Calculated properties

Cl at the coincidence interface of Mo(110) with Ta-terminated WC-type TaN(0001) (one solute atom per 1.05 nm², matched at 15:14 surface cells, rotated by 0.4°, TaN strained by 1.4% and -0.7%) was studied in r2SCAN meta-GGA (remark: this method missed its lab check; an idealized interface, with no sites tried inside the TaN; the host has moments that may be an artifact), where its change in Griffith work of interfacial separation per solute atom (Rice-Wang, negative if embrittling), solute on the TaN fracture surface equals -6.43 eV and its ΔW<sub>sep</sub> (solute on the TaN fracture surface) equals -0.98 J m⁻².
Within RPBE, tantalum impurity at the CSL Σ5 (310)[001] symmetric tilt boundary in fcc copper (one segregated atom for every 0.81 nm² of boundary) (remark: only its sign in r2SCAN was checked against measurements) is found to have a change in Griffith work of interfacial separation per solute atom (Rice-Wang, negative if embrittling), solute kept at the site where cleavage finds it of 1.76 eV.